{"formula": "CeAu₄Zn₂", "sg": "No. 139", "case": "(100) surface, t_film = 6.9 Å", "xc": "MACE-MPA-0 (machine-learned potential)", "surface energy [J/m2]": 0.96}
{"formula": "CaYSeS", "sg": "No. 160", "xc": "r2SCAN+rVV10", "energy of formation [eV/atom]": -2.31}
{"formula": "Ba₆Ni₅O₁₅", "sg": "No. 155", "case": "gold-on-nickel substitution (site 2 of 3), 1-in-5 replacement", "xc": "SOGGA11", "remark": "doubtful: it includes the strain energy of another functional's geometry", "substitution energy [eV]": 2.73}
{"formula": "ordered TlBr₀.₈I₀.₂", "sg": "No. 12", "xc": "HSE06", "volume [Å³/atom]": 39.7}
{"formula": "Cd8SSe3Te4", "sg": "P3m1", "case": "As substituting for Se (site 2 of 3), 1 in 9", "xc": "PBEsol", "calculated gap between filled and empty levels [eV]": 0.000}
{"formula": "Rh2CoAl3", "sg": "P4/mmm", "case": "(101) surface, 11.1 Å film", "xc": "PBEsol", "work function [eV]": 4.01}
{"formula": "K2Mn3S4", "sg": "P2/c", "case": "neutral Mn vacancy (site 2 of 2), 36-atom cell", "xc": "r2SCAN+rVV10", "remark": "not the ground state", "calculated widest gap near the Fermi level [eV]": 1.069, "calculated gap between filled and empty levels [eV]": 0.000}
{"formula": "YAuCuIn", "sg": "No. 216", "xc": "PBEsol", "bulk modulus [GPa]": 103}
{"formula": "Nb₄VC₅", "sg": "No. 12", "case": "(110) surface, t_film = 5.9 Å", "xc": "MACE-MPA-0 (machine-learned potential)", "surface energy [J/m2]": 2.62}
{"formula": "BaPbZr₂O₆", "sg": "No. 8", "case": "chlorine-on-oxygen substitution (site 2 of 4), 1-in-24 replacement", "xc": "LDA", "calculated widest gap near the Fermi level [eV]": 3.240, "calculated gap between filled and empty levels [eV]": 0.000}
{"formula": "AgCuSn", "sg": "F-43m", "case": "Pb substituting for Ag, 1 in 8", "xc": "PET-OMAD-S (machine-learned potential)", "substitution energy [eV]": 0.14}
{"formula": "Ba₃NbSn₂O₉", "sg": "No. 164", "xc": "SevenNet-0 (machine-learned potential)", "shear modulus (Hill average) [GPa]": 69.71, "Young's modulus (Hill average) [GPa]": 171.3, "highest zone-centre vibration of the computed cell [cm⁻¹]": 514.6, "Poisson's ratio (Hill average)": 0.229, "longitudinal speed of sound in a polycrystal [km/s]": 5.500, "transverse speed of sound in a polycrystal [km/s]": 3.262}
{"formula": "SnMoSe4", "sg": "Cm", "case": "sheet, 1 layer", "xc": "r2SCAN+rVV10", "energy of formation [eV/atom]": -0.22}
{"formula": "Ta₅Rh₄Pd", "sg": "No. 123", "case": "(101) surface, t_film = 11.2 Å", "xc": "HSE03", "calculated band gap [eV]": 0.00}
{"formula": "chalcopyrite ZnSnAs₂", "sg": "No. 122", "case": "molybdenum-on-tin substitution, 1-in-8 replacement", "xc": "rMS-RPBEl", "net spin moment of the cell [μB]": 2.001, "largest spin moment on one atom [μB]": 1.534}
{"formula": "NiBiO₄", "sg": "No. 109", "case": "(110) surface, t_film = 9.5 Å", "xc": "HSE06", "remark": "doubtful: it includes the strain energy of another functional's geometry", "surface energy [J/m2]": 0.76}